Simulation summary

formula  case  functional  remark  E_vac − E_VBM(bulk) on the side with the higher vacuum level [eV]  bulk-referenced IP of the surface with the lower vacuum energy [eV]
unsupported (010) nanosheet comprising 6 cationic layers of m-Hf₀.₅Zr₀.₅O₂ (P21/c)  Hf and Zr in alternate planes, with 1 × (O replaced by 2 F) on each face per 27 Å² cell  one-shot HSE06 on r²SCAN+rVV10 orbitals and geometries  this method missed its lab check; the k-mesh can miss a band edge  9.01  8.74